Formula  Space group  Theory  Remark  Result
GdCuSi  P63/mmc  DFT-r2SCAN  -  n(Gd 5d) per atom summed over filled states 2.1; EF-referenced center of mass of the occupied Gd 5d partial DOS -2.50 eV; n(Gd 4f) per atom summed over filled states 7.0; EF-referenced center of mass of the occupied Gd 4f partial DOS -5.14 eV; n(Cu 3d) per atom summed over filled states 9.7; EF-referenced center of mass of the occupied Cu 3d partial DOS -3.43 eV
Pd2Te3  R-3c  r²SCAN+rVV10  -  unscreened Drude plasma energy 3.89 eV; lowest of the three principal unscreened plasma energies 3.75 eV; lowest plasmon energy ħω_pl 17.18 eV; −Re(ε)/Im(ε) at a wavelength of 633 nm 0.20; solar absorptivity of the opaque material 34 %; light transmittance τv of a 10 nm layer 21 %
Sm2Te5  Cmcm  r²SCAN+rVV10  4f levels left out  calculated E_gap with SO coupling 0.00 eV
CaGa2Si2  P-3m1  DFT-r2SCAN  -  CIELAB lightness L* 75; a* value 4; CIELAB b* -7; C* (CIELAB color) 8